{"compound": "(100)-oriented Fe₄Pt surface", "space_group": "No. 87", "method": "r²SCAN", "E_vac − EF [eV]": 4.2}